According to HSE06+D3, In2SbAs in I-42d has a V/N of 30.2 A^3/atom.

At the r2SCAN+U+rVV10 level, TmBiTe3 in R3m shows a formation enthalpy of -0.93 eV atom⁻¹.

At the r2SCAN level, Bi3ScO6 in Iba2 shows a formation enthalpy of -1.84 eV atom⁻¹.

At the r2SCAN level, tetragonal Fe3B in I-4 shows a V/N of 9.9 A^3/atom.

At the r2SCAN level, the (411) surface of Ti2Mo3Si3 in I4/m shows an E_surf of 2.46 J/m².

At the r2SCAN+rVV10 level, ZnIn2TeS3 in P3m1 (orbitals: In S Te Zn) shows an In s-orbital weight at EF in the free-standing layer of 35 %, a relative In p orbital weight at the Fermi energy of a free-standing single layer of 12 %, a S s-orbital weight at EF in the free-standing layer of 5 %, a relative S p orbital weight at the Fermi energy of a free-standing single layer of 28 %, a Te s-orbital weight at EF in the free-standing layer of 0.00 % and a relative Te p orbital weight at the Fermi energy of a free-standing single layer of 12 %.

According to r2SCAN, K2MgTe2 in Ibam (spin polarization neglected) has a D_calc of 3.14 g/cm^3 and a cohesive energy per atom of 2.84 eV atom⁻¹.

At the r2SCAN+rVV10 level, In16As15N in I-43m shows a bulk modulus of 63 GPa.

At the DD-r2SCANH with spin-orbit coupling level, Ag2AlBSe4 in I-4 shows a theoretical energy gap of 2.66 eV.

According to r2SCAN, La4Ru in C2/m has a shear modulus of elasticity of 13 GPa and a tensile modulus of 33 GPa.

According to HSE06, ErBi2O4Cl in P4/mmm has a D_calc of 8.61 g/cm^3 and an energy relative to the most stable decomposition products of -65 meV atom⁻¹.

At the r2SCAN level, Ta5GeSi2 in I4/mcm shows a formation enthalpy of -0.61 eV atom⁻¹.

According to r2SCAN, Mn5Sn7 in I4mm (remark: another defect is cheaper) has a lowest antisite pair formation energy of 1.19 eV.

At the r2SCAN level, CaTa4O11 in P6322 shows a high-frequency dielectric constant ε∞ (r2SCAN) of 4.74.

At the r2SCAN level, Ag8V7ReF48 in R-3 shows a bulk modulus of 17 GPa.

At the r2SCAN+rVV10 level, KGaGeSe4 in Pnnm shows a formation enthalpy of -0.80 eV atom⁻¹.

According to r2SCAN+U+rVV10, BaMnTeO6 in P312 has a maximum local magnetic moment of 2.62 Bohr magnetons, a magnetization of 0.00 T and a ferromagnetic stabilization energy relative to the lowest competing magnetic order of -1 meV per magnetic atom.

According to r2SCAN, the Pd5AuBi2 (001) surface in Pmma (remark: on the Pd side of (001), next to Pd) has an activation barrier Ea for CH4(ads) dissociation calculated with the r2SCAN functional of 0.94 eV, an Ea(CH4(g) dissociative adsorption, r2SCAN) of 0.836 eV, an EFS(CH4 dissociation, adjacent fragments, r²SCAN) of 0.51 eV and a transition-state (TS) energy for CH4 splitting at the r2SCAN level of 0.84 eV.

At the r2SCAN+rVV10 level, BiAlTeO6 in P312 shows a magnetic moment per atom of 0.00 μ_B/atom.

At the r2SCAN level, the (201) surface of Zr4BN2 in Cmmm (remark: on (201), with the saddle 0.06 eV below the gas) shows an Ea(H2(g) dissociative adsorption, r2SCAN) of 0 eV.

At the r2SCAN+rVV10 level, LiVP4O12·6H2O in C2/c shows a formation enthalpy of -1.73 eV atom⁻¹.

At the r2SCAN level, the calcite-type GaBO3 (10-14) surface in R-3c shows an ionisation energy of 7.77 eV.

According to r2SCAN, the Cs3LaV2O8 (01-11) surface in P-3m1 has an E_surf of 0.41 J/m².

According to HSE06, LiGeSbSe3 in P21 has a theoretical smallest valence-to-conduction band separation at the same k-point of 0.71 eV and a theoretical fundamental gap including spin–orbit effects of 0.64 eV.

According to r2SCAN+rVV10, the ordered Sr0.2Ca0.8O (101) surface in C2/m (atoms: as cut) has a depth of the valence band maximum below the vacuum level in semilocal DFT of 4.52 eV and a depth of the conduction band minimum below the vacuum level in semilocal DFT of 0.48 eV.

According to r2SCAN, the (10-10) surface of Cu3As in P63/mmc has an E_surf of 0.73 J/m².

According to r2SCAN+rVV10, Ta4MoS10 in Cm has a formation enthalpy of -1.17 eV atom⁻¹.

At the r2SCAN+rVV10 level, rhombohedral Ir3Te8 shows a D_calc of 9.85 g/cm^3, an energy relative to the most stable decomposition products of 1 meV atom⁻¹, a cohesive energy per atom of 4.19 eV atom⁻¹ and a N(EF) of 0.31 per eV per atom.

According to r2SCAN, ScRh7 in Fm-3m has a formation enthalpy of -0.36 eV atom⁻¹.

At the r2SCAN level, MnIr2Al4 in R-3m shows a V/N of 14.9 A^3/atom.

At the r2SCAN+rVV10 level, the (31-1) surface of Zr2CuSi2 in C2/m shows an E_surf of 2.17 J/m².

According to HSE06, Cu4GeP8 in I41/a has a theoretical smallest valence-to-conduction band separation at the same k-point of 2.08 eV and a theoretical fundamental gap including spin–orbit effects of 1.85 eV.